{"compound": "a-In–Ga–Zn–O with cation ratio In:Ga:Zn = 5:1:6", "system": "In atom (bonded to 5 O; 3.44 Å from the defect) at interstitial H (charge +1; as a hydroxyl; nearest metals Zn at 2.4 Å, Ga at 2.6 Å, Zn at 2.6 Å, Zn at 2.7 Å and In at 2.8 Å)", "method": "r²SCAN", "remark": "not checked against measurements; a learned potential made the glass; without the cell's charged background, about 0.2 eV higher per unit of positive charge; with the core hole its sign may differ", "initial-state In 1s binding-energy shift (relative to its element's mean in the defect-free film) [eV]": 0.01, "initial-state In 1s binding-energy shift (relative to the same atom without the defect) [eV]": 0.04}